DFT results

Compound; Space group; Case; Theory; Remark; Result
antiperovskite La3AlN; Pm-3m; Ge substituting for Al, 1 in 8; optB88-vdW; -; density of states within about 0.4 eV of the Fermi level 0.585 states/eV per atom
NiAu6Cu5; Immm; -; HSE03; -; theoretical band gap 0.00 eV
(112̄0) InSn surface; P6̄m2; 9.7 Å thin film; DFT-HSE06; doubtful: it includes the strain energy of another functional's geometry; surface energy 0.40 J/m2
MnTeMoO6; -; neutral Mo vacancy in a sheet, 36-atom cell; r2SCAN+rVV10; doubtful; ionization potential 5.84 eV
(110) ZrNi₅Al₄ surface; P4/mmm; 4.1 Å thin film; DFT-HSE06; -; theoretical band gap 0.00 eV
TaNb₃W₅; Imm2; -; DFT-PBEsol; -; volume 16.4 Å³/atom
Pt₄PdZn₅; P4/mmm; -; MVS; -; theoretical band gap 0.00 eV
ZrNbVGe₆; P2; -; DFT-PBEsol; -; volume 15.9 Å³/atom